Simulation summary

Formula, Case, Method, Mean distance from Be to 3 O neighbours (for the defect's Be) [Å]
corundum (aluminum oxide), "beryllium substitutional on aluminum (Be_{Al}), q = 0, point group C1, approximately C3", HSE06 at r²SCAN's lattice, 1.601